Computed values

La–Re pair (neutral atoms, isolated), lowest of the calculated electronic states by scalar-relativistic r²SCAN => highest occupied orbital eigenvalue ε_H at 0.4 Å -4.28 eV, highest occupied orbital eigenvalue ε_H at 0.45 Å -3.53 eV, highest occupied orbital eigenvalue ε_H at 0.5 Å -2.98 eV, highest occupied orbital eigenvalue ε_H at 0.6 Å -2.35 eV, highest occupied orbital eigenvalue ε_H at 0.7 Å -4.07 eV, highest occupied orbital eigenvalue ε_H at 0.8 Å -2.57 eV